Computed values

Compound; Symmetry; System; Method; Remark; Result
Cu2WS2Se2; -; sheet, +0.8% biaxial strain in its plane; GLLB-SC; -; hole mass (harmonic mean over directions) 0.518 m_e
O5TiW; I4mm, No. 107; -; GGA-PBEsol; doubtful; mean electron effective mass 0.37 electron masses